According to r2SCAN+rVV10, a B atom (bonded to 3 Cl, and to O of the surface) of intact adsorbed BCl3 on β-Si3N4(0001) with 6.0 OH and 6.0 NH per nm² (coverage 0.67 per nm²) (remark: the surface is metastable, as it has a lower form; a bond of the surface opens) has a shortest bond length B-Cl of 1.81 Å, a longest bond length B-Cl of 1.99 Å, a bond length B-O (to the surface) of 1.42 Å and a height above the adsorbate-free surface's top heavy atom of 1.3 Å.
At the r2SCAN+rVV10 level, a B atom (bonded to 3 Cl, and to N of the surface) of intact adsorbed BCl3 on NH2/H-terminated AlN(10-10) (one NH2 on each top-layer Al, one H on each top-layer N) (at a coverage of 1.08/nm²) shows a shortest bond length B-Cl of 1.83 Å, a longest bond length B-Cl of 1.87 Å, a bond length B-N (to the surface) of 1.58 Å and a height above the adsorbate-free surface's top heavy atom of 1.4 Å.